Calculated properties

| Compound | Case | Functional | Remark | Result |
|---|---|---|---|---|
| fluorinated α-Al<sub>2</sub>O<sub>3</sub>(0001), θ(F) = 10.2 nm⁻² | ligand transfer F* + CCl4 → Cl* + CFCl3, which hands Cl to a top Al atom (originally bonded to 2 O and 2 F), surface unit cell of 1.37 nm² | transition-state theory on ωB97M-V//r2SCAN+rVV10 | r2SCAN+rVV10 missed its lab check on barriers; the starting site has a lower form; this method's largest rise lies between other states | log10 of the rate of crossing the barrier in s⁻¹ (from the gas at 1 Torr, per free site, 150 °C) 0.7; log10 of the rate of crossing the barrier in s⁻¹ (from the gas at 1 Torr, per free site, 250 °C) 0.8; log10 of the rate of crossing the barrier in s⁻¹ (from the gas at 1 Torr, per free site, 350 °C) 1.0; log10 of the rate constant of crossing the barrier in s⁻¹ (from the adsorbed state, 150 °C) 7.1; log10 of the rate constant of crossing the barrier in s⁻¹ (from the adsorbed state, 250 °C) 8.1; log10 of the rate constant of crossing the barrier in s⁻¹ (from the adsorbed state, 350 °C) 8.7 |
| β-Si3N4(0001) with 6.0 NH2 and 6.0 NH per nm² | reaction N-Si(NCO)3* + NH3 → N-Si(NCO)2(NH2)* + HNCO (co-reactant's ligand exchange; following N-H* + Si(NCO)4 → N-Si(NCO)3* + HNCO; the grafted Si is bonded to one NH of the surface), 1.50 nm² cell | transition-state theory on RPBE//r2SCAN+rVV10 | r2SCAN+rVV10 missed its lab check on barriers; a higher saddle may lie on the way | log10 of the rate of crossing the barrier in s⁻¹ (from the gas at 1 Torr, per free site, 100 °C) -10.3; log10 of the rate of crossing the barrier in s⁻¹ (from the gas at 1 Torr, per free site, 200 °C) -7.9; log10 of the rate of crossing the barrier in s⁻¹ (from the gas at 1 Torr, per free site, 300 °C) -6.4; log10 of the rate of crossing the barrier in s⁻¹ (from the gas at 1 Torr, per free site, 400 °C) -5.3 |
| 4H-SiC(000-1), with one H on each top C atom | etch step (*Si)3CH + H(g) → (*Si)2CH2 + *Si• (H• breaking the C-Si back bond, from the C side), 0.98 nm² cell | transition-state theory on HSE06-D3(BJ)//r2SCAN+rVV10 | this method missed its lab check on barriers; a lower path may exist; on the hexagonally stacked one of this polytype's two terraces; semilocal DFT tends to lower or remove radicals' barriers | log10 of the rate of crossing the barrier in s⁻¹ (from the gas at 1 Torr, per free site, 25 °C) -14.5; log10 of the rate of crossing the barrier in s⁻¹ (from the gas at 1 Torr, per free site, 250 °C) -6.1; log10 of the rate of crossing the barrier in s⁻¹ (from the gas at 1 Torr, per free site, 600 °C) -1.6 |
| α-cristobalite SiO<sub>2</sub>(101) with 4.9 × 10¹⁴ OCH<sub>3</sub> cm⁻² | etch step (*O)3Si(OCH3) + H2O(g) → (*O)2Si(OCH3)(OH) + *OH (H2O breaking the Si-O back bond), 1.63 nm² supercell | transition-state theory on HSE06-D3(BJ)//r2SCAN+rVV10 | r2SCAN+rVV10 missed its lab check on barriers | log10 of the rate of crossing the barrier in s⁻¹ (from the gas at 1 Torr, per free site, 25 °C) -21.7; log10 of the rate of crossing the barrier in s⁻¹ (from the gas at 1 Torr, per free site, 250 °C) -11.6; log10 of the rate of crossing the barrier in s⁻¹ (from the gas at 1 Torr, per free site, 600 °C) -6.2; log10 of the rate constant of crossing the barrier in s⁻¹ (from the adsorbed state, 25 °C) -17.1; log10 of the rate constant of crossing the barrier in s⁻¹ (from the adsorbed state, 250 °C) -4.7; log10 of the rate constant of crossing the barrier in s⁻¹ (from the adsorbed state, 600 °C) 1.8 |
| Si0.5Ge0.5(100)-(2×1), with one Cl on each dimer atom | etch step (*Si)2GeCl2 + HCl(g) → (*Si)GeCl3 + *SiH (HCl breaking the Ge-Si back bond; once the site has reacted with 1 HCl), at the Ge that starts bonded to Cl at 2.17, Cl at 2.19, Si at 2.41 and Si at 2.43 Å, whose 2.43 Å bond breaks, 1.22 nm² cell | transition-state theory on HSE06-D3(BJ)//r2SCAN+rVV10 | r2SCAN+rVV10 missed its lab check on barriers; includes the strain of a crowded layer; one random arrangement of the alloy | log10 of the rate of crossing the barrier in s⁻¹ (from the gas at 1 Torr, per free site, 25 °C) -25.6; log10 of the rate of crossing the barrier in s⁻¹ (from the gas at 1 Torr, per free site, 250 °C) -13.5; log10 of the rate of crossing the barrier in s⁻¹ (from the gas at 1 Torr, per free site, 600 °C) -6.8; log10 of the rate constant of crossing the barrier in s⁻¹ (from the adsorbed state, 25 °C) -20.0; log10 of the rate constant of crossing the barrier in s⁻¹ (from the adsorbed state, 250 °C) -6.7 |
| H-Ge(100) surface (2×1, 1 H on each dimer atom) | etch step (*Ge)2(*GeH)Ge• + COF2(g) → (*Ge)2(*GeH)GeF + COF(g) (the dangling bond taking F from COF2), 1.28 nm² supercell | transition-state theory on RPBE//r2SCAN+rVV10 | r2SCAN+rVV10 missed its lab check on barriers; semilocal DFT tends to lower or remove radicals' barriers | log10 of the rate of crossing the barrier in s⁻¹ (from the gas at 1 Torr, per free site, 25 °C) -20.0; log10 of the rate of crossing the barrier in s⁻¹ (from the gas at 1 Torr, per free site, 250 °C) -10.2; log10 of the rate of crossing the barrier in s⁻¹ (from the gas at 1 Torr, per free site, 600 °C) -4.8 |
| H-terminated Si(110) (one H per surface Si atom) | etch step Br2(g) → Br (held as an anion, near the surface but with no covalent bond to it) + Br (on a further Si and its neighbour Si), with the surface's Si-Si parted (the first reaction of Br2 near the Si-Si chain bond of (*Si)(*SiH)2SiBr), 1.25 nm² supercell | transition-state theory on HSE06-D3(BJ)//r2SCAN+rVV10 with a CCSD(T) cluster correction | r2SCAN+rVV10 missed its lab check on barriers; a lower path may exist; another bond may react more easily | log10 of the rate of crossing the barrier in s⁻¹ (from the gas at 1 Torr, per free site, 25 °C) -13.5; log10 of the rate of crossing the barrier in s⁻¹ (from the gas at 1 Torr, per free site, 250 °C) -6.8; log10 of the rate of crossing the barrier in s⁻¹ (from the gas at 1 Torr, per free site, 600 °C) -3.1; log10 of the rate constant of crossing the barrier in s⁻¹ (from the adsorbed state, 25 °C) -8.4; log10 of the rate constant of crossing the barrier in s⁻¹ (from the adsorbed state, 250 °C) 0.4; log10 of the rate constant of crossing the barrier in s⁻¹ (from the adsorbed state, 600 °C) 5.1 |
| clean AlAs(001)-c(4×4)β surface | reaction H2(g) → H* + H* (dissociative adsorption) at the two atoms of one dimer (bare As and bare As), for the centre dimer of a block in a cell of 1.28 nm² | transition-state theory on RPBE//r2SCAN+rVV10 | r2SCAN+rVV10 missed its lab check on barriers | log10 of the rate of crossing the barrier in s⁻¹ (from the gas at 1 Torr, per free site, 400 °C) -12.4; log10 of the rate of crossing the barrier in s⁻¹ (from the gas at 1 Torr, per free site, 550 °C) -9.4; log10 of the rate of crossing the barrier in s⁻¹ (from the gas at 1 Torr, per free site, 700 °C) -7.3 |
| LaF<sub>3</sub>(0001) slab | ligand transfer F* + SiHCl3 → Cl* + SiHFCl2, which hands Cl to a top La atom (originally bonded to 9 F), surface unit cell of 1.33 nm² | transition-state theory on rev-vdW-DF2//r2SCAN+rVV10 | r2SCAN+rVV10 missed its lab check on barriers; a higher saddle may lie on the way; other bonds change too | log10 of the rate of crossing the barrier in s⁻¹ (from the gas at 1 Torr, per free site, 150 °C) 4.1; log10 of the rate of crossing the barrier in s⁻¹ (from the gas at 1 Torr, per free site, 250 °C) 3.5; log10 of the rate of crossing the barrier in s⁻¹ (from the gas at 1 Torr, per free site, 350 °C) 3.1; log10 of the rate constant of crossing the barrier in s⁻¹ (from the adsorbed state, 150 °C) 10.7; log10 of the rate constant of crossing the barrier in s⁻¹ (from the adsorbed state, 250 °C) 11.1; log10 of the rate constant of crossing the barrier in s⁻¹ (from the adsorbed state, 350 °C) 11.4 |
| hydroxylated m-ZrO<sub>2</sub>(-111) (4.5 bridging OH nm⁻²) | reaction O-Ti(NMe2)3* + H2O → O-Ti(NMe2)2(OH)* + HNMe2 (co-reactant's ligand exchange; following O-H* + Ti(NMe2)4 → O-Ti(NMe2)3* + HNMe2; the grafted Ti is bonded to two O of the surface), 1.33 nm² surface cell | transition-state theory on rev-vdW-DF2//r2SCAN+rVV10 | r2SCAN+rVV10 missed its lab check on barriers; a higher saddle may lie on the way; a lower path may exist; the barrier may be largely the molecule's release from another site | log10 of the rate of crossing the barrier in s⁻¹ (from the gas at 1 Torr, per free site, 200 °C) -1.4; log10 of the rate of crossing the barrier in s⁻¹ (from the gas at 1 Torr, per free site, 300 °C) -0.9; log10 of the rate of crossing the barrier in s⁻¹ (from the gas at 1 Torr, per free site, 400 °C) -0.5; log10 of the rate constant of crossing the barrier in s⁻¹ (from the adsorbed state, 100 °C) -4.5; log10 of the rate constant of crossing the barrier in s⁻¹ (from the adsorbed state, 200 °C) -1.0; log10 of the rate constant of crossing the barrier in s⁻¹ (from the adsorbed state, 300 °C) 1.4 |
| fluorinated monoclinic HfO<sub>2</sub>(-111) surface at a F coverage of 18.3 nm⁻² | ligand transfer F* + Htfac → tfac* + HF (tfac = trifluoroacetylacetonate), which hands tfac to a top Hf atom (originally bonded to 5 F and 3 O), surface unit cell of 1.31 nm² | transition-state theory on RPBE//r2SCAN+rVV10 | r2SCAN+rVV10 missed its lab check on barriers; the barrier may be largely the molecule's release from another site; the starting site has a lower form; the surface is metastable, as it has a lower form | log10 of the rate of crossing the barrier in s⁻¹ (from the gas at 1 Torr, per free site, 150 °C) -29.4; log10 of the rate of crossing the barrier in s⁻¹ (from the gas at 1 Torr, per free site, 250 °C) -23.8; log10 of the rate of crossing the barrier in s⁻¹ (from the gas at 1 Torr, per free site, 350 °C) -20.0 |
| bare TiO<sub>2</sub> anatase (001) | etch step *TiCl2 + HCl(g) → *TiCl2-Cl + H (on 1 O) (HCl splitting its H-Cl bond; once the site has reacted with 2 HCl), surface unit cell of 1.28 nm² | transition-state theory on rev-vdW-DF2//r2SCAN+rVV10 | not checked against measurements; the reference surface relaxed to a lower form; the surface is metastable, as it has a lower form | log10 of the rate of crossing the barrier in s⁻¹ (from the gas at 1 Torr, per free site, 250 °C) 4.2; log10 of the rate of crossing the barrier in s⁻¹ (from the gas at 1 Torr, per free site, 600 °C) 3.6 |
| clean InP(111)A-2×2 | reaction CBr4(g) → CBr3* + Br* (dissociative adsorption; CBr3 goes to the P atom and Br to the In atom) at two bonded surface atoms (bare In and bare P), 1.80 nm² cell | transition-state theory on HSE06-D3(BJ)//r2SCAN+rVV10 | r2SCAN+rVV10 missed its lab check on barriers; a spin crossing wasn't calculated | log10 of the rate of crossing the barrier in s⁻¹ (from the gas at 1 Torr, per free site, 400 °C) 2.1; log10 of the rate of crossing the barrier in s⁻¹ (from the gas at 1 Torr, per free site, 550 °C) 2.1; log10 of the rate of crossing the barrier in s⁻¹ (from the gas at 1 Torr, per free site, 700 °C) 2.1; log10 of the rate constant of crossing the barrier in s⁻¹ (from the adsorbed state, 400 °C) 8.6; log10 of the rate constant of crossing the barrier in s⁻¹ (from the adsorbed state, 550 °C) 9.4; log10 of the rate constant of crossing the barrier in s⁻¹ (from the adsorbed state, 700 °C) 10.0 |
| NH<sub>2</sub>- and H-covered AlN(10-10), each outermost Al bearing one NH<sub>2</sub> and each outermost N one H | reaction N-H* + AlHMe2 → N-AlMe2* + H2 (first ligand exchange), surface cell area 0.93 nm² | transition-state theory on ωB97M-V//r2SCAN+rVV10 | r2SCAN+rVV10 missed its lab check on barriers | log10 of the rate of crossing the barrier in s⁻¹ (from the gas at 1 Torr, per free site, 400 °C) 4.7; log10 of the rate constant of crossing the barrier in s⁻¹ (from the adsorbed state, 100 °C) 0.8; log10 of the rate constant of crossing the barrier in s⁻¹ (from the adsorbed state, 200 °C) 3.3; log10 of the rate constant of crossing the barrier in s⁻¹ (from the adsorbed state, 300 °C) 5.0; log10 of the rate constant of crossing the barrier in s⁻¹ (from the adsorbed state, 400 °C) 6.2 |
| H-covered (000-1) surface of GaN | reaction Zn(C2H5)2(g) + H* → ZnC2H5* + C2H6(g) (exchange with a surface group; the molecule's C atom bonds to the surface group's H atom, and the rest of the molecule stays on the surface) at a surface N atom, three out of four top-layer atoms carry H, 1.05 nm² simulation cell | transition-state theory on r2SCAN+rVV10 | not checked against measurements | log10 of the rate of crossing the barrier in s⁻¹ (from the gas at 1 Torr, per free site, 700 °C) 1.2; log10 of the rate of crossing the barrier in s⁻¹ (from the gas at 1 Torr, per free site, 900 °C) 1.1; log10 of the rate of crossing the barrier in s⁻¹ (from the gas at 1 Torr, per free site, 1100 °C) 1.1; log10 of the rate constant of crossing the barrier in s⁻¹ (from the adsorbed state, 700 °C) 7.3; log10 of the rate constant of crossing the barrier in s⁻¹ (from the adsorbed state, 900 °C) 8.1; log10 of the rate constant of crossing the barrier in s⁻¹ (from the adsorbed state, 1100 °C) 8.8 |
| amorphous Si2N2O with 1.7 NH2, 3.4 OH and 3.4 NH per nm² | etch step (*N)(*O)2Si(NH2) + HF(g) → (*N)(*O)SiF(NH2) + *OH (HF breaking the Si-O back bond), at the Si that starts bonded to O at 1.63, O at 1.64, N at 1.71 and N at 1.72 Å, whose 1.63 Å bond breaks, 1.18 nm² cell | transition-state theory on r2SCAN+rVV10 | this method missed its lab check on barriers; its edge-sharing tetrahedra may be unusually reactive; one patch of a glass that a learned potential made; one site of one small amorphous model; the surface is metastable, as it has a lower form | log10 of the rate of crossing the barrier in s⁻¹ (from the gas at 1 Torr, per free site, 250 °C) 1.5; log10 of the rate of crossing the barrier in s⁻¹ (from the gas at 1 Torr, per free site, 600 °C) 1.9; log10 of the rate constant of crossing the barrier in s⁻¹ (from the adsorbed state, 25 °C) -4.4; log10 of the rate constant of crossing the barrier in s⁻¹ (from the adsorbed state, 250 °C) 3.1; log10 of the rate constant of crossing the barrier in s⁻¹ (from the adsorbed state, 600 °C) 7.2 |
| wurtzite-phase ZnO(0001) ALD starting surface with 5.6 bridging hydroxyls (OH) per nm² | reaction O-ZnMe* + H2O → O-Zn(OH)* + CH4 (co-reactant's ligand exchange; following O-H* + ZnMe2 → O-ZnMe* + CH4; the grafted Zn is bonded to one O and one OH of the surface), surface cell area 1.08 nm² | transition-state theory on ωB97M-V//r2SCAN+rVV10 | r2SCAN+rVV10 missed its lab check on barriers; a lower path may exist; the barrier may be largely the molecule's release from another site; the polar slab has an unscreened field | log10 of the rate of crossing the barrier in s⁻¹ (from the gas at 1 Torr, per free site, 200 °C) -1.8; log10 of the rate of crossing the barrier in s⁻¹ (from the gas at 1 Torr, per free site, 300 °C) -1.3; log10 of the rate of crossing the barrier in s⁻¹ (from the gas at 1 Torr, per free site, 400 °C) -0.9; log10 of the rate constant of crossing the barrier in s⁻¹ (from the adsorbed state, 100 °C) -4.9; log10 of the rate constant of crossing the barrier in s⁻¹ (from the adsorbed state, 200 °C) -1.2; log10 of the rate constant of crossing the barrier in s⁻¹ (from the adsorbed state, 300 °C) 1.3 |
| amorphous InGaZnO4 with 6.9 OH per nm² | reaction O-H* + Si2Cl6 → O-Si(SiCl3)Cl2* + HCl (first ligand exchange; SiCl3 = trichlorosilyl), 1.16 nm² cell | transition-state theory on RPBE//r2SCAN+rVV10 | r2SCAN+rVV10 missed its lab check on barriers; a barrierless path may exist; a higher saddle may lie on the way; a lower path may exist; one patch of a glass that a learned potential made | log10 of the rate of crossing the barrier in s⁻¹ (from the gas at 1 Torr, per free site, 100 °C) -12.3; log10 of the rate of crossing the barrier in s⁻¹ (from the gas at 1 Torr, per free site, 200 °C) -9.9; log10 of the rate of crossing the barrier in s⁻¹ (from the gas at 1 Torr, per free site, 300 °C) -8.2; log10 of the rate of crossing the barrier in s⁻¹ (from the gas at 1 Torr, per free site, 400 °C) -7.1 |
| hydroxyl-covered (0001) face of hexagonal La<sub>2</sub>O<sub>3</sub> with an areal density of 10.0 OH nm⁻² | reaction O-TaCl4* + H2O → O-TaCl3(OH)* + HCl (co-reactant's ligand exchange; following O-H* + TaCl5 → O-TaCl4* + HCl; the grafted Ta is bonded to two O of the surface; one surface proton has also moved), surface cell area 1.20 nm² | transition-state theory on ωB97M-V//r2SCAN+rVV10 | r2SCAN+rVV10 missed its lab check on barriers; a lower path may exist; the products lie above the transition state; the saddle may be that of another motion | log10 of the rate of crossing the barrier in s⁻¹ (from the gas at 1 Torr, per free site, 100 °C) 1.8; log10 of the rate of crossing the barrier in s⁻¹ (from the gas at 1 Torr, per free site, 200 °C) 2.0; log10 of the rate of crossing the barrier in s⁻¹ (from the gas at 1 Torr, per free site, 300 °C) 2.1; log10 of the rate of crossing the barrier in s⁻¹ (from the gas at 1 Torr, per free site, 400 °C) 2.2; log10 of the rate constant of crossing the barrier in s⁻¹ (from the adsorbed state, 100 °C) 5.1; log10 of the rate constant of crossing the barrier in s⁻¹ (from the adsorbed state, 200 °C) 6.9 |
| bare InAs(111)B-(2×2) | reaction Sb(CH3)3(g) → Sb(CH3)2* + CH3* (dissociative adsorption) at two atoms of one trimer (bare As and bare As), surface cell area 1.92 nm² | transition-state theory on HSE06-D3(BJ)//r2SCAN+rVV10 | r2SCAN+rVV10 missed its lab check on barriers | log10 of the rate of crossing the barrier in s⁻¹ (from the gas at 1 Torr, per free site, 400 °C) -9.6; log10 of the rate of crossing the barrier in s⁻¹ (from the gas at 1 Torr, per free site, 550 °C) -7.1; log10 of the rate of crossing the barrier in s⁻¹ (from the gas at 1 Torr, per free site, 700 °C) -5.4; log10 of the rate constant of crossing the barrier in s⁻¹ (from the adsorbed state, 400 °C) -4.2; log10 of the rate constant of crossing the barrier in s⁻¹ (from the adsorbed state, 550 °C) -0.7; log10 of the rate constant of crossing the barrier in s⁻¹ (from the adsorbed state, 700 °C) 1.8 |
| HfF<sub>4</sub>(-111) slab | ligand transfer F* + SiCl2(CH3)2 → Cl* + SiFCl(CH3)2, which hands Cl to a top Hf atom (originally bonded to 6 F), surface unit cell of 1.78 nm² | transition-state theory on HSE06-D3(BJ)//r2SCAN+rVV10 | r2SCAN+rVV10 missed its lab check on barriers | log10 of the rate of crossing the barrier in s⁻¹ (from the gas at 1 Torr, per free site, 150 °C) -1.0; log10 of the rate of crossing the barrier in s⁻¹ (from the gas at 1 Torr, per free site, 250 °C) -0.9; log10 of the rate of crossing the barrier in s⁻¹ (from the gas at 1 Torr, per free site, 350 °C) -0.8; log10 of the rate constant of crossing the barrier in s⁻¹ (from the adsorbed state, 150 °C) 5.5; log10 of the rate constant of crossing the barrier in s⁻¹ (from the adsorbed state, 250 °C) 6.8; log10 of the rate constant of crossing the barrier in s⁻¹ (from the adsorbed state, 350 °C) 7.6 |
| MgO(100) at zero adsorbate coverage | ligand transfer O* + CH3COCl → O-CO(CH3)* + Cl*, which hands Cl to a top Mg atom (originally bonded to 5 O), surface unit cell of 1.41 nm² | transition-state theory on RPBE//r2SCAN+rVV10 | not checked against measurements | log10 of the rate of crossing the barrier in s⁻¹ (from the gas at 1 Torr, per free site, 150 °C) -7.2; log10 of the rate of crossing the barrier in s⁻¹ (from the gas at 1 Torr, per free site, 250 °C) -5.7; log10 of the rate of crossing the barrier in s⁻¹ (from the gas at 1 Torr, per free site, 350 °C) -4.7 |
| pristine monoclinic WO<sub>3</sub>(001) | etch step NF3(g) → F (on 1 W) + NF2 (on 1 O) (NF3 breaking its N-F bond), surface unit cell of 1.08 nm² | transition-state theory on RPBE//r2SCAN+rVV10 | not checked against measurements | log10 of the rate of crossing the barrier in s⁻¹ (from the gas at 1 Torr, per free site, 25 °C) -19.0; log10 of the rate of crossing the barrier in s⁻¹ (from the gas at 1 Torr, per free site, 250 °C) -10.3; log10 of the rate of crossing the barrier in s⁻¹ (from the gas at 1 Torr, per free site, 600 °C) -5.5 |
| amorphous Ta2O5 with 4.7 OH per nm² | reaction O-Zr(NMe2)3* + H2O → O-Zr(NMe2)2(OH)* + HNMe2 (co-reactant's ligand exchange; following O-H* + Zr(NMe2)4 → O-Zr(NMe2)3* + HNMe2; the grafted Zr is bonded to two O and one OH of the surface), 1.27 nm² cell | transition-state theory on ωB97M-V//r2SCAN+rVV10 | r2SCAN+rVV10 missed its lab check on barriers; a higher saddle may lie on the way; one patch of a glass that a learned potential made; the reference surface relaxed to a lower form; the starting fragment isn't quite the equation's | log10 of the rate of crossing the barrier in s⁻¹ (from the gas at 1 Torr, per free site, 100 °C) -0.3; log10 of the rate of crossing the barrier in s⁻¹ (from the gas at 1 Torr, per free site, 200 °C) 0.2; log10 of the rate of crossing the barrier in s⁻¹ (from the gas at 1 Torr, per free site, 300 °C) 0.6; log10 of the rate of crossing the barrier in s⁻¹ (from the gas at 1 Torr, per free site, 400 °C) 0.9; log10 of the rate constant of crossing the barrier in s⁻¹ (from the adsorbed state, 100 °C) 0.9; log10 of the rate constant of crossing the barrier in s⁻¹ (from the adsorbed state, 200 °C) 3.3 |